HSE06 with independent particles gives trigonal MnTi2S6 (space group P-3m1, #164) (wavelength: 155) an α_HSE06(155 nm) of 86.25 per μm and an ε∞ (HSE06-IPA) of 11.20.